{"formula": "a shorted capacitor of wurtzite Ga0.67Sc0.33N (0001) between Zr-ended ZrB2(0001) electrodes", "case": "8 cation planes thick, ordered alloy with zigzag chains of the rarer cation, AlB2-type ZrB2 strained to fit the film, single domain, planes counted from the interface that the polarization points away from", "xc": "r2SCAN+rVV10", "remark": "not checked against measurements; an interface reacted", "g(EF) for cation layer 7 [per eV per cation]": 0.071, "g(EF) for cation layer 8 [per eV per cation]": 0.19}
{"formula": "H-covered diamond(111) with one H per top C site", "case": "ordered monolayer of the alkene C10H20 (C-H* + R-CH=CH2 → C-CH2CH2R*, R = octyl)", "xc": "rev-vdW-DF2", "remark": "this kind of calculation missed its lab check", "coverage Γ of lowest E per molecule (tested at 3.65, 4.56 and 5.21) [molecules/nm²]": 4.56}
{"formula": "MoS2 (molybdenum disulphide)", "case": "primary knock-on sulfur atom, 2H polytype, bonded to 3 Mo, 150-atom cell at 0 K, at r2SCAN+rVV10's lattice, kicked about 3° off [0001], 47° from pointing at a bonded neighbour, on a line that passes 0.2 Å from the S atom 3.1 Å ahead, one trajectory after a recoil of 32.6 eV", "xc": "r2SCAN", "remark": "not checked against measurements", "E_stored (relaxed defect configuration) [eV]": 6.79}
{"formula": "gaseous CHBrI", "case": "name: bromoiodomethyl radical", "xc": "binary-encounter-Bethe (BEB) theory on G0W0 levels//ωB97X-D3(BJ)", "remark": "not checked against measurements", "electron-impact ionization rate constant (Maxwellian EEDF, Te = 2 eV) [m³/s]": 5.9e-16, "electron-impact ionization rate constant (Maxwellian EEDF, Te = 3 eV) [m³/s]": 4.1e-15, "electron-impact ionization rate constant (Maxwellian EEDF, Te = 5 eV) [m³/s]": 2.3e-14, "electron-impact ionization rate constant (Maxwellian EEDF, Te = 10 eV) [m³/s]": 1e-13}
{"formula": "bare Al(111)", "case": "surface Al atom (bonded to 6 Al, and to N of the adsorbate; 0.6 Å above the adsorbate-free surface's top heavy atom; one of 2 alike) beside intact adsorbed Hf(NEtMe)4, coverage 0.69 per nm²", "xc": "r2SCAN ΔSCF on r2SCAN+rVV10 geometries", "remark": "its lab check passed, but had no case like this", "Al 2p3/2 core-level binding energy (CLBE, Fermi-level reference, aligned to one measured peak) [eV]": 72.98, "Al 2p3/2 core-level shift with respect to the substrate line [eV]": 0.33, "Al 2p3/2 XPS shift due to initial-state effects, measured from the substrate's own peak [eV]": 0.29, "relaxation contribution to the Al 2p3/2 chemical shift with respect to the substrate peak [eV]": 0.04}
{"formula": "PdSi (palladium monosilicide)", "sg": "Pnma", "case": "freestanding 1.68 nm thick membrane with (100) surface orientation, made, 24 atomic layers, both faces Si-terminated and cut 0.97 Å above the next Pd layer", "xc": "RPBE on rescaled r2SCAN geometries", "remark": "this method missed its lab check on elements' work functions", "workfunction ϕ [eV]": 4.80}
{"formula": "interstitial O near the interface of orthorhombic HfO2(100) on amorphous SiO2", "case": "0.1 Å into the orthorhombic HfO2 from interface 1, bonded to 4 Hf at charge +1, bonded to 3 Hf at charge -2", "xc": "HISS", "remark": "one site in one model; the defect moves or rebonds away from this site; its depth differs with its charge; the same calculation in HSE06 missed its lab check", "Fermi energy, from the orthorhombic HfO2 VBM, at which charge states 0 and -2 are equally stable [eV]": 3.26}
{"formula": "Ge(100)-p(2×2) (clean, buckled dimers)", "case": "band of the Ge-Cl stretch of Cl bonded to Ge (one mode per cell) at the reacting site before the step MoO2Cl* → MoO2* + Cl* (earlier: MoO2Cl2 dissociates at its bond to Cl), 1.3 nm² cell", "xc": "rev-vdW-DF2", "remark": "not checked against measurements", "out-of-plane IR intensity per cell [km/mol]": 4.6}
{"formula": "a-HfO2 on a-InGa3Zn2O8", "case": "O atom (bonded to 3 Hf at 2.09 to 2.34 Å and 1 In at 2.38 Å; 2.5 Å from the defect's centre; 0.5 Å into the amorphous HfO2 from the interface) at an O vacancy (charge +2; 2.0 Å into the amorphous HfO2 from the interface) in a stack", "xc": "r2SCAN ΔSCF on HSE06 geometries", "remark": "atoms' shifts narrowly missed their lab check; one small model of the interface", "O 1s binding energy shift relative to the average inside the defect-free amorphous HfO2 [eV]": 1.37}
{"formula": "In-Zn-O in the amorphous phase (In:Zn at. ratio 1:3)", "case": "O atom (bonded to 1 In and 3 Zn; 2.95 Å from the defect) at interstitial H (charge -1; as a hydroxyl; nearest metals Zn at 2.3 Å, Zn at 2.4 Å, Zn at 2.4 Å, In at 2.7 Å and Zn at 2.8 Å)", "xc": "r2SCAN", "remark": "not checked against measurements; a learned potential made the glass; it may ionize in a larger cell; metals trap two of the electrons, and in HSE06 such forms are almost never as stable as charge +1; includes a lasting rearrangement of the glass; without the cell's charged background, about 0.2 eV higher per unit of positive charge; with the core hole its sign may differ", "O 1s BE shift (initial state only) vs. mean O BE of the defect-free film [eV]": -0.01, "initial-state ΔBE(O 1s) vs. the same atom without the defect [eV]": 0.18}
{"formula": "gaseous Al(iPr)Cl2", "case": "name: dichloro(isopropyl)aluminium", "xc": "binary-encounter-Bethe (BEB) theory on G0W0 levels//ωB97X-D3(BJ)", "remark": "not checked against measurements", "total electron-impact ionization cross section at 100 eV [Å²]": 17.5, "total electron-impact ionization cross section at 200 eV [Å²]": 13.5, "total electron-impact ionization cross section at 500 eV [Å²]": 7.71, "total electron-impact ionization cross section at 1000 eV [Å²]": 4.62}
{"formula": "amorphous In-Ga oxide (In:Ga = 1:2)", "case": "O atom (bonded to 2 In and 2 Ga; 3.02 Å from the defect) at interstitial H (charge -1; as H on metal; nearest metals In at 1.9 Å, In at 2.0 Å, Ga at 3.2 Å, Ga at 3.2 Å and In at 3.5 Å)", "xc": "LAK on r2SCAN geometries", "remark": "such values missed their lab check; a learned potential made the glass; usually not the lowest form at this charge; includes a lasting rearrangement of the glass", "¹⁷O NMR quadrupolar coupling parameter C_Q [MHz]": 2.19}
{"formula": "non-crystalline In–Ga–Zn oxide with [In]:[Ga]:[Zn] = 3:1:1", "case": "O atom (bonded to 3 In; 2.80 Å from the defect) at an O vacancy holding two H (charge 0; as two H on metals; the missing O was bonded to 1 In and 2 Ga; nearest metals Ga at 2.0 Å, Ga at 2.2 Å, In at 2.7 Å, In at 3.4 Å and In at 3.6 Å)", "xc": "LAK on r2SCAN geometries", "remark": "such values missed their lab check; a learned potential made the glass", "¹⁷O NMR quadrupolar coupling parameter C_Q [MHz]": 3.96}
{"formula": "Ru2Al3", "sg": "I4/mmm", "case": "vacancy-assisted La migration, on Al's site, paired with a vacancy of Al", "xc": "PBEsol on r2SCAN geometries", "remark": "the same calculation in r2SCAN missed its lab check", "diffusion activation energy at constant vacancy concentration [eV]": 0.94}
{"formula": "bare monoclinic HfO2(-111)", "case": "surface Hf atom (bonded to 6 O, and to Cl of the adsorbate; 1.3 Å below the adsorbate-free surface's top heavy atom; one of 4 alike) beside reacted GeCl4 (split into Cl3Ge (on Hf and O) and Cl (on Hf)), coverage 0.76 per nm²", "xc": "HSE06 ΔSCF on r2SCAN+rVV10 geometries", "remark": "its lab check passed, but had no case like this; other products may be lower; less sure for a transition metal in a compound", "Hf 4f7/2 core-level shift with respect to the substrate line [eV]": 0.12}
{"formula": "Ni2Si", "sg": "Pnma", "case": "Hf migration by the vacancy mechanism, on Ni's site, paired with a vacancy of Ni, axes b < a < c", "xc": "r2SCAN", "Bader atomic charge of hafnium in the transition-state configuration [e]": 1.54, "Hf magnetic moment at the saddle point [Bohr magnetons]": 0, "saddle-point relaxation volume [Å3]": 9.6, "closest Hf-Ni contact in the saddle-point configuration [Å]": 2.46, "closest Hf-Si contact in the saddle-point configuration [Å]": 2.48}
{"formula": "4H-silicon carbide", "case": "Sc-As pair (Sc_Si–As_Si), 4H polytype, charge +1, spin 1/2, on the hexagonal site of Si and the quasi-cubic site of Si, about Cs symmetry, nucleus: Si with 4 C at 1.86 to 1.90 Å, 1.88 Å from the atom with the most spin", "xc": "DD-PBE0 on HSE06 geometries", "Voronoi atomic spin population ρ [electrons]": 0.006}
{"formula": "non-crystalline In–Ga–Zn oxide with [In]:[Ga]:[Zn] = 2:3:1", "case": "O atom (bonded to 1 In, 2 Ga and 1 Zn; 2.39 Å from the defect) at an O vacancy holding one H (charge +1; as H on metal; the missing O was bonded to 1 In and 2 Ga; nearest metals Ga at 1.8 Å, In at 2.2 Å, Ga at 2.5 Å, Ga at 3.4 Å and Ga at 3.8 Å)", "xc": "HSE06 on r2SCAN geometries", "remark": "such values missed their lab check; a learned potential made the glass", "¹⁷O NMR quadrupolar coupling parameter C_Q [MHz]": -1.87}
{"formula": "WC (tungsten carbide)", "sg": "P-6m2", "case": "freestanding 1.28 nm thick membrane with (0001) surface orientation, made, 9 atomic layers, both faces W-terminated, with 6.8 Cl atoms/nm² adsorbed in an ordered layer on the top face, 300 K, current along [11-20]", "xc": "PBEsol on rescaled r2SCAN geometries", "remark": "not checked against measurements; the adsorbed atoms are so close that they probably repel and overlap", "G_ball/W [G₀/nm]": 6.04, "area-normalized ballistic conductance [×10¹⁵ S/m²]": 0.368, "ballistic conductance per unit area relative to bulk": 1.21, "CRTA conductivity divided by the bulk value at identical τ": 0.993, "fraction of the adsorbate-free film's ballistic conductance along the same lattice direction": 0.864}
{"formula": "adsorbate-free (100) surface of Si0.5Ge0.5 with p(2×2)-ordered tilted dimers", "case": "O atom (bonded to Mo, and to Si of the surface) of intact adsorbed MoO2Cl2, coverage 0.82 per nm²", "xc": "r2SCAN ΔSCF on r2SCAN+rVV10 geometries", "remark": "not checked against measurements; one random arrangement of the alloy; at best metastable, as a reacted form is lower", "initial-state contribution to the O 1s core-level shift relative to O bonded to Mo in gas-phase MoO2Cl2 [eV]": 0.11}
{"formula": "reaction Ru(EtCp)2* → Ru(EtCp)* + (EtCp)* on Ru(10-15) precovered with 5.9 O per nm²", "case": "1.69 nm² cell", "xc": "harmonic transition-state theory on rev-vdW-DF2", "remark": "this method missed its lab check on clean surfaces' barriers; the layer rearranges into a higher form than its reference, and a lower one may exist; the search may have missed a lower arrangement of the layer; may be too fast, as any rise to the separated fragments isn't counted", "log10 of the reactive sticking coefficient at 300 °C, neglecting site blocking by the layer": 0.0}
{"formula": "wurtzite aluminum nitride", "case": "Zn-Hf pair (Zn_Al–Hf_Al), in its lowest form at each charge", "xc": "DD-r2SCAN", "remark": "not checked against measurements", "relaxation volume in charge state 0 [Å3]": 11.4, "slope of the defect formation energy versus biaxial strain in the (001) plane (tensile positive) for charge state 0 [meV/%]": -292, "rate of change of the formation energy with uniaxial-stress tensile strain along [100], q = 0, lowest value over orientations [meV/%]": -105, "strain sensitivity of the defect formation energy under [100] uniaxial tensile stress, signed maximum over orientations (q = 0) [meV/%]": -102}
{"formula": "N on Si's site near the interface of SiO2 on Si(001)", "case": "8.9 Å into the Si from interface 1, at a site bonded to 4 Si", "xc": "HSE06", "remark": "one site in one model", "net spin magnetic moment in charge state -1 [Bohr magnetons]": 0.00, "distance from the N atom to its nearest bonded neighbor, Si, in the -1 charge state [Å]": 1.807, "intrinsic atomic orbital (IAO) partial charge of N in charge state -1 [e]": -1.00}
{"formula": "gaseous Pt(OH)", "case": "name: hydroxoplatinum", "xc": "binary-encounter-Bethe (BEB) theory on G0W0 levels//ωB97X-D3(BJ)", "remark": "not checked against measurements", "electron-impact ionization rate constant (Maxwellian EEDF, Te = 2 eV) [m³/s]": 5e-16, "electron-impact ionization rate constant (Maxwellian EEDF, Te = 3 eV) [m³/s]": 3.4e-15, "electron-impact ionization rate constant (Maxwellian EEDF, Te = 5 eV) [m³/s]": 1.8e-14, "electron-impact ionization rate constant (Maxwellian EEDF, Te = 10 eV) [m³/s]": 7.9e-14}
{"formula": "Mo2C (dimolybdenum carbide)", "sg": "Pbcn", "case": "vacancy-assisted Sn migration, on Mo's site, paired with a vacancy of Mo, axes a < c < b", "xc": "PBEsol on r2SCAN geometries", "remark": "not checked against measurements; the host rearranges differently round the pair and the lone vacancy", "solute–vacancy binding enthalpy at 0 K (positive when the pair is bound) [eV]": 1.49}
{"formula": "aniline adsorbed on hydroxylated monoclinic ZrO2(001), with 7.5 bridging OH per nm²", "case": "coverage 0.93 per nm², intact", "xc": "r2SCAN+rVV10", "shortest adsorbate–surface N–Zr distance [Å]": 2.47, "shortest H-bond distance r(H···O), adsorbate N-H donor [Å]": 2.19, "largest adsorption-induced change in C-N bond length [Å]": 0.028, "largest adsorption-induced change in N-H bond length [Å]": 0.013}
{"formula": "fluorinated bixbyite Y2O3(111) surface (3.1 bridging F/nm²)", "case": "C atom (in C2H5S; bonded to 2 H, C and S) of reacted EtSH (split into C2H5S (on Y) and H (on O)), coverage 0.52 per nm²", "xc": "PBEsol ΔSCF on r2SCAN+rVV10 geometries", "remark": "not checked against measurements; other products may be lower", "C 1s core-level shift vs. C bonded to 2 H, C and S in gas-phase EtSH [eV]": -1.57}
{"formula": "wurtzite gallium(III) nitride", "sg": "P63mc", "case": "Ag on the Ga site, charge 0, spin 1, about Cs symmetry", "xc": "DD-PBE0 on HSE06 geometries", "total net spin on silver atoms [electrons]": 0.46, "total net spin on gallium atoms [electrons]": 0.01, "total net spin on nitrogen atoms [electrons]": 1.53}
{"formula": "In-Ga-O in the amorphous phase (In:Ga at. ratio 2:1)", "case": "O atom (bonded to 2 In and 1 Ga; 3.16 Å from the defect) at interstitial H (charge -1; as a hydroxyl; nearest metals Ga at 2.4 Å, In at 2.7 Å, In at 2.8 Å, Ga at 2.8 Å and In at 3.0 Å)", "xc": "LAK on r2SCAN geometries", "remark": "such values missed their lab check; a learned potential made the glass; it may ionize in a larger cell; metals trap two of the electrons, and in HSE06 such forms are almost never as stable as charge +1", "¹⁷O NMR quadrupolar coupling parameter C_Q [MHz]": 3.20}
{"formula": "V_As near the Al0.25Ga0.75As/GaAs(001) interface, with the Al0.25Ga0.75As pseudomorphic", "case": "0.7 Å into the GaAs from interface 1, at a site bonded to 4 Ga", "xc": "TASK", "remark": "one site in one model; shallow levels aren't counted; the defect moves or rebonds away from this site", "thermodynamically stable charge state for EF at the GaAs valence band maximum [e]": 1, "charge state with the lowest formation energy for EF at the CBM of GaAs [e]": -3}
{"formula": "Mn substituting for Ti at the (101) twin boundary in C54 TiSi2", "case": "one solute atom per 0.80 nm², with a the shortest axis and c the longest", "xc": "RPBE", "remark": "not checked against measurements", "energy of the solute at its most stable segregation site minus that on a substitutional site in bulk TiSi2 [eV]": -0.10}
{"formula": "vacant O site in amorphous In2O3", "case": "mean over 13 sites with 4 In around the O site, Fermi level at the conduction band minimum, against ½O2", "xc": "HSE06", "remark": "a learned potential made the glass; not checked against measurements", "formation energy in charge state +2 [eV]": 1.92}